Computed values

VAlO₄ [F4̄3m, no. 216] by DFT (PBEsol) -> shear modulus (Hill average) 22.87 GPa, Young's modulus (Hill average) 63.76 GPa, elastic constant C11 118.8 GPa, elastic constant C12 90.57 GPa, elastic constant C44 31.63 GPa
Al7P2As2Sb3 [R3m] by PET-OMat-S (machine-learned potential) -> shear modulus (Hill average) 33.43 GPa, Young's modulus (Hill average) 84.54 GPa, elastic constant C11 107.3 GPa, elastic constant C12 35.99 GPa, elastic constant C13 31.85 GPa, elastic constant C33 125.0 GPa
AlGaHgSe₄ [I4̄, no. 82] by PET-OMAD-S+D3(BJ) (machine-learned potential) -> shear modulus (Hill average) 21.34 GPa, Young's modulus (Hill average) 54.61 GPa, elastic constant C11 57.27 GPa, elastic constant C12 26.73 GPa, elastic constant C13 36.06 GPa, elastic constant C33 62.51 GPa
VRbSe₂ [I4̄m2, no. 119] by SevenNet-0 (machine-learned potential) -> shear modulus (Hill average) 9.54 GPa, Young's modulus (Hill average) 25.01 GPa, elastic constant C11 39.01 GPa, elastic constant C12 6.28 GPa, elastic constant C13 17.73 GPa, elastic constant C33 40.46 GPa